Computed values

Compound  Case  Method  Remark  A_iso(⁵⁷Fe) [MHz]  Anisotropic ⁵⁷Fe hyperfine coupling constant b (A∥ = a + 2b) [MHz]
sinoite (disilicon dinitride oxide)  substitutional Fe impurity at the Si site, charge +1, spin 3/2, about C1 symmetry, nucleus: Fe with 1 O at 1.74 Å and 3 N at 1.79 to 1.80 Å, part of the defect and with the most spin  PBEsol on HSE06 geometries  transition-metal guests' couplings missed their lab check; the ground state is unsure; the orbital term is left out, and may be large  -11.3  -3.01